DFT results

formula  symmetry  theory  calculated bandgap [eV]
K2TlTaS4  I-42m, #121  HSE  3.44
delta-TiCu  -  GGA-PBE  0.00